DFT results

Q: What does r²SCAN give for NiMnPdS$_{4}$ (Imma)?
A: The occupation n_3d per Ni atom is 8.5, the centre of gravity of the occupied Ni 3d states with respect to the Fermi energy is -2.79 eV, the occupation n_3d per Mn atom is 5.3, the centre of gravity of the occupied Mn 3d states with respect to the Fermi energy is -3.61 eV, the occupation n_4d per Pd atom is 9.0 and the centre of gravity of the occupied Pd 4d states with respect to the Fermi energy is -3.02 eV.

Q: What does r²SCAN give for Ca$_{2}$Pd$_{4}$AgSn$_{3}$ (P$\bar{4}$m2)?
A: The occupation n_5p per Sn atom is 3.0 and the centre of gravity of the occupied Sn 5p states with respect to the Fermi energy is -2.88 eV.

Task: estimate the r²SCAN result for Ag$_{2}$AsS$_{2}$ (Pc).
Answer: occupation n_4d per Ag atom 9.8, occupied Ag 4d band centre relative to the VBM -4.01 eV, occupation n_4s per As atom 1.7, occupied As 4s band centre relative to the VBM -11.21 eV, occupation n_4p per As atom 3.0 and occupation n_3p per S atom 4.7

Task: estimate the r²SCAN result for SrPdAsO$_{6}$ (P312).
Answer: occupation n_2p per O atom 4.9 and centre of gravity of the occupied O 2p states with respect to the Fermi energy -2.70 eV